Computed values

At the MACE-MPA-0 (machine-learned potential) level, AgNiPt4 (110) (#123) (7.8 Å thin film) shows a surface energy of 1.76 J/m².
At the LDA level, BiMnS2Cl (010) (#62) (3.8 Å thin film) (remark: not the ground state) shows an electron affinity of 4.51 eV.
According to r2SCAN, Ga2PdPtZr2 (11-20) (#187) (8.9 Å thin film) has a work function of 4.56 eV.
According to r2SCAN, TaBa2Li3N4 (001) (#15) (19.2 Å thin film) has an ionization energy of 3.02 eV.
At the HSE06 level, neutral V_Pt in NiPtY2C (#123) (30-atom simulation cell) shows a density of states within about 0.4 eV of the Fermi level of 0.399 states/eV per atom.
At the PBEsol level, Pd_Ru in modified-fluorite ruthenium dioxide (1 out of 8) shows a density of states within about 0.4 eV of the Fermi level of 0.498 states/eV per atom.
At the r2SCAN+rVV10 level, a nanosheet of SnVS4 (#31) (number of layers: 1) (remark: doubtful) shows an electron affinity of 6.17 eV.
According to SevenNet-l3i5 (machine-learned potential), CuHfP2 (P4/nmm) has a volume of 14.8 Å³ per atom.
At the r2SCAN+rVV10 level, Au_Se (site 1 of 2) in epsilon-indium monoselenide (1 out of 16) (remark: doubtful: it includes the strain energy of another functional's geometry) shows a substitution energy of 2.44 eV.
At the r2SCAN level, neutral V_O in strontium hafnate (#148) (30-atom simulation cell) shows a mean outward shift of the defect site's first shell of neighbours of 0.036 Å and a largest shift of a host atom of 0.107 Å.
At the LDA level, Cd_Zn in SnZnNb4C2 (#187) (1 out of 4) (remark: doubtful: it includes the strain energy of another functional's geometry) shows a substitution energy of 0.04 eV.
According to PET-OMat-S (machine-learned potential), Se_Sb in Al4As3Sb (#121) (1 out of 4) has a substitution energy of -0.86 eV.
According to HISS, Nb2ScB4 (010) (#71) (8.4 Å thin film) has a work function of 4.29 eV.
At the optB88-vdW level, Ag16SiGe (#12) (remark: doubtful: it includes the strain energy of another functional's geometry) shows a formation energy of 0.07 eV per atom.
At the LDA level, Nb_Mo (site 2 of 4) in Mo3Ta2 (#123) (with 16.7% niobium) shows a density of states within about 0.4 eV of the Fermi level of 0.755 states/eV per atom.
At the r2SCAN level, InAg2 (#63) shows a calculated band gap of 0.00 eV.
At the r2SCAN+rVV10 level, SnFeMnTa (110) (#216) (8.6 Å thin film) shows a largest spin moment on one atom of 3.715 μB.
At the MACE-MPA-0 (machine-learned potential) level, neutral V_La (next to 2 Pd and 1 Pt) in Pd5PtLa8 (#82) (pure-element reservoirs, 28-atom supercell) shows a formation energy of 1.63 eV.
According to r2SCAN, NbTaC2 (#123) has a volume of 11.3 Å³ per atom.
At the PBEsol level, a (0001) surface slab of Bi3Mn2 (around 9 angstroms thick, outermost manganese swapped out for chromium) shows a density of states within about 0.2 eV of the Fermi level of 0.824 states/eV per atom, a spin polarisation near the Fermi level of 15.05 % and a largest spin moment on one atom of 3.904 μB.
At the r2SCAN level, Ni2CoFe (10-10) (#164) (8.5 Å thin film) shows a density of states within about 0.2 eV of the Fermi level of 0.956 states/eV per atom, a spin polarisation near the Fermi level of -72.28 % and a largest spin moment on one atom of 2.990 μB.
At the r2SCAN+rVV10 level, Bi3GaS3TeSe2 (Pm) shows a formation energy of -0.44 eV per atom.
According to r2SCAN, Sc2Sr2O5 (#12) has a volume of 14.7 Å³ per atom.
According to HSE06, a (111) film of Hf2Co6B (about 9 Å thick (on the ordered crystal's own axes), with Ni for the outermost Co) has a density of states within about 0.2 eV of the Fermi level of 0.160 states/eV per atom, a spin polarisation near the Fermi level of 34.32 % and a largest spin moment on one atom of 1.322 μB.